DFT results

compound	space group	case	method	remark	result
tetragonal Sn₃AlNi₄TaHf₃	P-42m	neutral vacant nickel site	r2SCAN	-	M_tot(with vacancy) − M_tot(pristine) 0.00 μB
trigonal Hf₂ScN₃	P-3m1	-	r2SCAN	-	bulk modulus K 256 GPa
monoclinic ZnCs₂GeSe₄	C2	-	HSE06	-	calculated smallest direct gap 3.14 eV; calculated E_gap with SO coupling 3.07 eV
hexagonal SnIn₂Ni₃	P6/mmm	(0001) face, slab: large	RPBE	-	RPBE ΔE_ads(*H) -0.54 eV; RPBE ΔE_ads(*Cl) -0.63 eV; hydrogen adsorption energy minus chlorine adsorption energy calculated with the RPBE functional 0.08 eV
Co3VN4	P-43m	-	r2SCAN	-	largest atomic magnetic moment 1.75 μB; J_s 0.29 T; modulus of the electron spin polarization P(E_F) 47 %; energy of the lowest non-ferromagnetic order relative to the ferromagnetic state -59 meV per magnetic atom
DyOF	R-3m	-	r2SCAN	4f moments left out	net magnetic moment μ 0.00 Bohr magnetons per atom
trigonal GaTi₂Mg₂B₅	P-3m1	-	r2SCAN	-	bulk modulus K 137 GPa
Mg3W4Se4S4Cl6	P3	-	r2SCAN+rVV10	-	mass per unit volume 5.32 g cm⁻³; E_compound − E_competing phases 21 meV atom⁻¹; atomisation energy per atom 4.69 eV/atom
triclinic Sn₄Zr₅O₁₅	P-1	-	HSE06	-	calculated smallest direct gap 1.44 eV
A15 V₃Si	-	(100) face	PET-MAD	-	ΔE_ads of undissociated CH₄ (relaxed and computed with an ML potential) -0.48 eV
orthorhombic AgCuNa₄Sb₂	Pmma	-	r2SCAN+rVV10	-	net magnetic moment μ 0.00 Bohr magnetons per atom
Cd2Be3Se4S	P21	-	r2SCAN+rVV10	-	formation enthalpy -0.86 eV/atom
tetragonal SnGe₂₅Si₁₄	P-4	(310) face	r2SCAN	may be polar	specific surface energy 1.34 J/m2
rhombohedral Ta₁₄Te₇Se₁₉	R3	-	r2SCAN	-	volume 23.2 Å^3/atom
Tl3ScIn2Se6	C2/m	-	r2SCAN+rVV10	-	E_compound − E_competing phases 25 meV atom⁻¹
cubic NiCo₃	Pm-3m	-	r2SCAN	-	modulus of rigidity 86 GPa; elastic modulus 228 GPa